Calculated properties

We ran PBEsol on the (10-10) Ti6CoS2 surface (space group No. 189) (11.6 Å thick film) and found that its mean nearest-neighbour distance is 2.428 Å, its film thickness t from the outermost nuclear positions is 10.06 Å and its shortest interatomic distance d_min is 2.278 Å.